Computed values

Within SevenNet-l3i5+D3(BJ) (machine-learned potential), ordered Bi2Se2.5S0.5 in Pm is found to have a heat of formation of -0.41 eV/atom.